DFT results

At the r2SCAN+rVV10 level, R-3m BaNiF6(10-10) on I4/mmm Ca4P2O(001) shows an interfacial work of separation of 2.36 J m-2, a shortest nearest-neighbour distance across the interface of 1.77 angstrom and an interface dipole (ID) of 3.20 eV.
At the PBEsol level, a (104) slab of Ni2HfSi2 (space group I4/mmm) (spin-unpolarized) shows a surface energy σ of 2.09 J m-2.
At the r2SCAN level, a (111) slab of Mn5B6 (space group Cmmm) shows an E_vac − E_F of 4.84 eV.
At the r2SCAN+rVV10 level, orthorhombic Ag2BaSnSe4(001) deposited on orthorhombic ScAlN2(110) [wurtzite (10-10)] shows an interfacial work of separation of 0.824 J m-2, a shortest nearest-neighbour distance across the interface of 2.14 angstrom and an interface dipole (ID) of 1.21 eV.
According to r2SCAN+rVV10, cubic Rb2Se(110) deposited on cubic Cu3NbSe4(110), fit 2 has an interfacial work of separation of 0.668 J m-2, a shortest nearest-neighbour distance across the interface of 2.26 angstrom and an interface dipole (ID) of -0.782 eV.
According to r2SCAN, Ga2Hf4N (space group P4/mmm) has a G of 69 GPa and a Young's modulus of 177 GPa.
At the r2SCAN+rVV10 level, the RhTe2–1L-ZrS2 interface shows a work of adhesion W_adh for rigid separation of 0.282 J m-2, a vertical separation d_z at the interface of 3.28 angstrom, a contact work function of 5.17 eV and a vacuum level with the sheet relative to that without it of 0.186 eV.
According to r2SCAN+rVV10, the wurtzite-type ZnO(11−20)/Fe(110) interface (remark: this method failed a lab check: a work of adhesion's change between two substrates) has an interfacial work of separation of 2.10 J m-2, a W_ad (capped at 2γ_metal) of 2.10 J m-2 and an equilibrium contact angle of 105 degrees.
According to r2SCAN+rVV10 with HSE06 band edges, rhombohedral BiAlO3(11-20) on cubic PbSe(110) has a valence band step from PbSe to BiAlO3 of -2.08 eV and a conduction band step from PbSe to BiAlO3 of 1.29 eV.
At the r2SCAN+rVV10 with HSE06 band edges level, the monoclinic CuAl(001)/cubic CaS(100) interface (remark: this method failed a lab check: a barrier's change between two metals on one substrate) shows an n-type Schottky barrier height of 0.821 eV and a p-type Schottky barrier height of 2.57 eV.
According to r2SCAN+rVV10 with HSE06 band edges, trigonal CaSb2O6(10-12) on orthorhombic Ta3N5(110) has a valence band step from Ta3N5 to CaSb2O6 of -2.30 eV and a conduction band step from Ta3N5 to CaSb2O6 of 0.267 eV.
At the r2SCAN+rVV10 level, hexagonal La(0001) deposited on cubic MgAl2O4(111) (remark: this method failed a lab check: work of separation) shows an interfacial work of separation of 2.85 J m-2.
According to r2SCAN+rVV10, the TaN-terminated TaN(0001) (ε-TaN type)/Fe(110) interface has an interfacial work of separation of 3.25 J m-2, a W_ad (capped at 2γ_metal) of 3.25 J m-2, an equilibrium contact angle of 81.7 degrees and a film–substrate separation of 1.82 angstrom.
According to r2SCAN+rVV10, fluorite ThO2(110) deposited on tetragonal CuInS2(110) has an interfacial work of separation of 1.28 J m-2, a shortest nearest-neighbour distance across the interface of 2.03 angstrom and an interface dipole (ID) of -2.80 eV.
At the r2SCAN+rVV10 with HSE06 band edges level, cubic KCl(100) on cubic SrSe(100), fit 2 shows a valence band step from SrSe to KCl of -2.48 eV and a conduction band step from SrSe to KCl of 1.17 eV.
At the r2SCAN+rVV10 with HSE06 band edges level, C2/m Al2O3(100) on F-43m AlP(110) shows a valence band step from AlP to Al2O3 of -2.69 eV and a conduction band step from AlP to Al2O3 of 1.69 eV.